{"formula": "tetragonal BaCuSn₃", "sg": "I4mm, no. 107", "xc": "DFT (r2SCAN)", "remark": "doubtful", "density of states within about 0.4 eV of the Fermi energy [states/eV per atom]": 0.229}
{"formula": "hexagonal Cd₂Cu₂SiGe", "sg": "P6̄m2, no. 187", "xc": "PBEsol+U", "V/N [A^3/atom]": 16.9}
{"formula": "tetragonal Y₂ScZn₃", "sg": "P4/mmm, no. 123", "xc": "DFT (r2SCAN)", "mass density [g/cm^3]": 5.466, "average nearest-neighbor distance [angstrom]": 2.979, "a-axis lattice constant [angstrom]": 3.485, "c-axis lattice parameter [angstrom]": 10.48, "average distance from the Zn site to its first coordination shell [angstrom]": 3.165}
{"formula": "rhombohedral PdPbF₆", "sg": "R3̄, no. 148", "xc": "PET-MAD-S 1.6+D3(BJ) (machine-learned potential)", "remark": "without LO-TO splitting", "ω_max(Γ) [cm-1]": 561}